First-principles data

compound & system & functional & remark & result \\
\hline
m-HfO$_{2}$ ($\bar{1}$11) slab in vacuum (P21/c, 6 cation layers) & p(2×1), clean surfaces, 1 Si on Hf sites per 87 Å², dopants in the central layers & r2SCAN+rVV10 & not checked against measurements & mean doping-induced bond-vector change in cation layer 1 from the surface, averaged over both faces 0.04 Å; mean doping-induced bond-vector change in cation layer 2 from the surface, averaged over both faces 0.07 Å; mean doping-induced bond-vector change in cation layer 3 from the surface, averaged over both faces 0.14 Å \\
polar o-phase (Pca21) ZrO$_{2}$ (111) film with 6 layers of metal ions and vacuum on both sides & P ∥ c, 1 × (OH⁻ at +P, H⁺ at −P), 2 Y_Zr + 1 V_O per 46 Å² cell, dopants in the +P surface cation layer & r2SCAN+rVV10 & not checked against measurements; includes a lasting rearrangement of the host & mean Δ bond vector, doped vs undoped, cation layer 1 from the positive end of the polarization 0.51 Å; mean Δ bond vector, doped vs undoped, cation layer 2 from the positive end of the polarization 0.12 Å; mean Δ bond vector, doped vs undoped, cation layer 3 from the positive end of the polarization 0.03 Å; mean Δ bond vector, doped vs undoped, cation layer 4 from the positive end of the polarization 0.01 Å; mean Δ bond vector, doped vs undoped, cation layer 5 from the positive end of the polarization 0.00 Å; mean Δ bond vector, doped vs undoped, cation layer 6 from the positive end of the polarization 0.00 Å \\
free-standing La$_{2}$O$_{3}$ (0001) thin film of 6 cation layers (hexagonal, P-3m1) & indices on the 3.9×3.9×6.1 Å cell, (2×2) cell, no passivation, 2 Sr_La and 1 V_O per 53 Å² supercell, dopants in the top cation layer & r2SCAN+rVV10 & not checked against measurements & mean Δ bond vector, doped vs undoped, in cation layer 1 from the dopant-side face 0.57 Å; mean Δ bond vector, doped vs undoped, in cation layer 2 from the dopant-side face 0.11 Å; mean Δ bond vector, doped vs undoped, in cation layer 3 from the dopant-side face 0.03 Å; mean Δ bond vector, doped vs undoped, in cation layer 4 from the dopant-side face 0.02 Å; mean Δ bond vector, doped vs undoped, in cation layer 5 from the dopant-side face 0.01 Å; mean Δ bond vector, doped vs undoped, in cation layer 6 from the dopant-side face 0.01 Å \\
m-ZrO$_{2}$ ($\bar{1}$11) slab in vacuum (P21/c, 6 cation layers) & 2 substitutional Sm (Zr site, second cation layer) and 1 V_O per 44 Å² supercell, clean slab & r2SCAN+rVV10 & not checked against measurements; includes a move of the O vacancy to the surface & mean Δ bond vector, doped vs undoped, in cation layer 1 from the dopant-side face 0.80 Å; mean Δ bond vector, doped vs undoped, in cation layer 2 from the dopant-side face 0.54 Å; mean Δ bond vector, doped vs undoped, in cation layer 3 from the dopant-side face 0.24 Å; mean Δ bond vector, doped vs undoped, in cation layer 4 from the dopant-side face 0.12 Å; mean Δ bond vector, doped vs undoped, in cation layer 5 from the dopant-side face 0.07 Å; mean Δ bond vector, doped vs undoped, in cation layer 6 from the dopant-side face 0.06 Å \\
vacuum-separated HfO$_{2}$ (101) slab containing 6 cation planes and constructed from the tetragonal structure (space group P42/nmc) & indexed on a 3.6 × 3.6 × 5.2 Å cell, bare, doped with 1 Y for Hf and 1 interstitial H per 45 Å² cell, dopants in the middle layers & r2SCAN+rVV10 & not checked against measurements; the doped film is only metastable & mean doping-induced bond-vector change in cation layer 1 from the surface, averaged over both faces 0.10 Å; mean doping-induced bond-vector change in cation layer 2 from the surface, averaged over both faces 0.12 Å; mean doping-induced bond-vector change in cation layer 3 from the surface, averaged over both faces 0.28 Å \\
polar o-phase (Pca21) Hf$_{0.5}$Zr$_{0.5}$O$_{2}$ (001) film with 6 layers of metal ions and vacuum on both sides & polarization parallel to c, Hf and Zr on alternate planes, 1×2 cell, 2 × (OH⁻ added at the polarization's positive face, H⁺ added at its negative face), 1 Ca substituting Hf and 1 O vacancy per 53 Å² cell, dopants in the outermost cation layer at the polarization's positive face & r2SCAN+rVV10 & not checked against measurements; includes a lasting rearrangement of the host & mean Δ bond vector, doped vs undoped, cation layer 1 from the positive end of the polarization 0.55 Å; mean Δ bond vector, doped vs undoped, cation layer 2 from the positive end of the polarization 0.18 Å; mean Δ bond vector, doped vs undoped, cation layer 3 from the positive end of the polarization 0.06 Å; mean Δ bond vector, doped vs undoped, cation layer 4 from the positive end of the polarization 0.02 Å; mean Δ bond vector, doped vs undoped, cation layer 5 from the positive end of the polarization 0.01 Å; mean Δ bond vector, doped vs undoped, cation layer 6 from the positive end of the polarization 0.00 Å \\
polar o-phase (Pca21) ZrO$_{2}$ (001) film with 6 layers of metal ions and vacuum on both sides & polar axis [001], 1×2 slab with 2 OH⁻ added to the positively poled face and 2 H⁺ to the negatively poled face, 2 Zr replaced by In and 1 O removed per 53 Å² cell, In in the outermost cation layer of the positively poled face & r2SCAN+rVV10 & not checked against measurements; includes a lasting rearrangement of the host & mean Δ bond vector, doped vs undoped, cation layer 1 from the positive end of the polarization 0.73 Å; mean Δ bond vector, doped vs undoped, cation layer 2 from the positive end of the polarization 0.18 Å; mean Δ bond vector, doped vs undoped, cation layer 3 from the positive end of the polarization 0.07 Å; mean Δ bond vector, doped vs undoped, cation layer 4 from the positive end of the polarization 0.03 Å; mean Δ bond vector, doped vs undoped, cation layer 5 from the positive end of the polarization 0.01 Å; mean Δ bond vector, doped vs undoped, cation layer 6 from the positive end of the polarization 0.01 Å \\
m-HfO$_{2}$ ($\bar{1}$11) slab in vacuum (P21/c, 6 cation layers) & p(2×1), clean surfaces, 2 substitutional Al at Hf sites with 1 O vacancy per 87 Å² cell, dopants in the middle of the film & r2SCAN+rVV10 & not checked against measurements & mean doping-induced bond-vector change in cation layer 1 from the surface, averaged over both faces 0.02 Å; mean doping-induced bond-vector change in cation layer 2 from the surface, averaged over both faces 0.05 Å; mean doping-induced bond-vector change in cation layer 3 from the surface, averaged over both faces 0.20 Å \\
7-cation-layer free-standing (0001) slab of hexagonal wurtzite GaN (P63mc) & 2×2 slab, 3 OH⁻ on the positive face and 3 H⁺ on the negative face, 1 Sc on the Ga sublattice per 35 Å² cell, in the outermost cation layer next to the OH⁻-covered face & r2SCAN+rVV10 & not checked against measurements & mean Δ bond vector, doped vs undoped, cation layer 1 from the positive end of the polarization 0.14 Å; mean Δ bond vector, doped vs undoped, cation layer 2 from the positive end of the polarization 0.04 Å; mean Δ bond vector, doped vs undoped, cation layer 3 from the positive end of the polarization 0.01 Å; mean Δ bond vector, doped vs undoped, cation layer 4 from the positive end of the polarization 0.00 Å; mean Δ bond vector, doped vs undoped, cation layer 5 from the positive end of the polarization 0.00 Å; mean Δ bond vector, doped vs undoped, cation layer 6 from the positive end of the polarization 0.00 Å \\
m-ZrO$_{2}$ ($\bar{1}$11) slab in vacuum (P21/c, 6 cation layers) & 2 substitutional Al (Zr site, second cation layer) and 1 V_O per 44 Å² supercell, clean slab & r2SCAN+rVV10 & not checked against measurements & mean Δ bond vector, doped vs undoped, in cation layer 1 from the dopant-side face 0.52 Å; mean Δ bond vector, doped vs undoped, in cation layer 2 from the dopant-side face 0.68 Å; mean Δ bond vector, doped vs undoped, in cation layer 3 from the dopant-side face 0.30 Å; mean Δ bond vector, doped vs undoped, in cation layer 4 from the dopant-side face 0.15 Å; mean Δ bond vector, doped vs undoped, in cation layer 5 from the dopant-side face 0.08 Å; mean Δ bond vector, doped vs undoped, in cation layer 6 from the dopant-side face 0.06 Å \\
m-ZrO$_{2}$ ($\bar{1}$11) slab in vacuum (P21/c, 6 cation layers) & 2 H$_{2}$O adsorbed per face, 2 Gd for Zr and 1 O vacancy per 44 Å² cell, dopants in the second cation layer & r2SCAN+rVV10 & not checked against measurements & mean Δ bond vector, doped vs undoped, in cation layer 1 from the dopant-side face 0.49 Å; mean Δ bond vector, doped vs undoped, in cation layer 2 from the dopant-side face 0.47 Å; mean Δ bond vector, doped vs undoped, in cation layer 3 from the dopant-side face 0.20 Å; mean Δ bond vector, doped vs undoped, in cation layer 4 from the dopant-side face 0.11 Å; mean Δ bond vector, doped vs undoped, in cation layer 5 from the dopant-side face 0.06 Å; mean Δ bond vector, doped vs undoped, in cation layer 6 from the dopant-side face 0.04 Å \\
a free-standing (01-12) film of 8 cation layers cut from α (corundum, R-3c) Al2O3 & indexed on a 4.8 × 4.8 × 13.0 Å cell, 2×2 cell, bare, doped with 1 La for Al per 97 Å² cell, dopants in the middle layers & r2SCAN+rVV10 & not checked against measurements & mean doping-induced bond-vector change in cation layer 1 from the surface, averaged over both faces 0.01 Å; mean doping-induced bond-vector change in cation layer 2 from the surface, averaged over both faces 0.03 Å; mean doping-induced bond-vector change in cation layer 3 from the surface, averaged over both faces 0.07 Å; mean doping-induced bond-vector change in cation layer 4 from the surface, averaged over both faces 0.12 Å \\
vacuum-separated HfO$_{2}$ (101) slab containing 6 cation planes and constructed from the tetragonal structure (space group P42/nmc) & hkl for a 3.6 × 3.6 × 5.2 Å cell, bare, 1 × (Hf → Mg) and 1 V_O per 45 Å² cell, dopants mid-slab & r2SCAN+rVV10 & not checked against measurements; includes the doped film's leaving its phase & mean doping-induced bond-vector change in cation layer 1 from the surface, averaged over both faces 0.53 Å; mean doping-induced bond-vector change in cation layer 2 from the surface, averaged over both faces 0.55 Å; mean doping-induced bond-vector change in cation layer 3 from the surface, averaged over both faces 0.56 Å \\
a free-standing (001) film of 6 cation layers cut from antipolar orthorhombic (Pbca) HfO2 & indexed on a 10.0 × 5.2 × 5.0 Å cell, bare, doped with 2 N for O and 1 O vacancy per 52 Å² cell, dopants in the outermost cation layer & r2SCAN+rVV10 & not checked against measurements & mean Δ bond vector, doped vs undoped, in cation layer 1 from the dopant-side face 0.38 Å; mean Δ bond vector, doped vs undoped, in cation layer 2 from the dopant-side face 0.11 Å; mean Δ bond vector, doped vs undoped, in cation layer 3 from the dopant-side face 0.03 Å; mean Δ bond vector, doped vs undoped, in cation layer 4 from the dopant-side face 0.01 Å; mean Δ bond vector, doped vs undoped, in cation layer 5 from the dopant-side face 0.00 Å; mean Δ bond vector, doped vs undoped, in cation layer 6 from the dopant-side face 0.00 Å \\
m-Hf$_{0.5}$Zr$_{0.5}$O$_{2}$ (001) slab in vacuum (P21/c, 6 cation layers) & Hf and Zr in alternate planes, 2×1 cell, bare, doped with 2 Lu for Hf and 1 O vacancy per 53 Å² cell, dopants in the middle layers & r2SCAN+rVV10 & not checked against measurements & mean change on doping in the bond vectors of cation layer 1, counted from the face with the higher vacuum level before doping 0.26 Å; mean change on doping in the bond vectors of cation layer 2, counted from the face with the higher vacuum level before doping 0.33 Å; mean change on doping in the bond vectors of cation layer 3, counted from the face with the higher vacuum level before doping 0.43 Å; mean change on doping in the bond vectors of cation layer 4, counted from the face with the higher vacuum level before doping 0.27 Å; mean change on doping in the bond vectors of cation layer 5, counted from the face with the higher vacuum level before doping 0.11 Å; mean change on doping in the bond vectors of cation layer 6, counted from the face with the higher vacuum level before doping 0.06 Å \\
m-Hf$_{0.5}$Zr$_{0.5}$O$_{2}$ ($\bar{1}$11) slab in vacuum (P21/c, 6 cation layers) & Hf and Zr in alternate planes, with 2 H2O taken up on each face, doped with 1 Si for Hf per 44 Å² cell, dopants in the outermost cation layer at the face with the higher vacuum level before doping & r2SCAN+rVV10 & not checked against measurements; includes a lasting rearrangement of the host; sensitive to the arrangement of H & mean change on doping in the bond vectors of cation layer 1, counted from the face with the higher vacuum level before doping 0.52 Å; mean change on doping in the bond vectors of cation layer 2, counted from the face with the higher vacuum level before doping 0.06 Å; mean change on doping in the bond vectors of cation layer 3, counted from the face with the higher vacuum level before doping 0.02 Å; mean change on doping in the bond vectors of cation layer 4, counted from the face with the higher vacuum level before doping 0.01 Å; mean change on doping in the bond vectors of cation layer 5, counted from the face with the higher vacuum level before doping 0.01 Å; mean change on doping in the bond vectors of cation layer 6, counted from the face with the higher vacuum level before doping 0.01 Å \\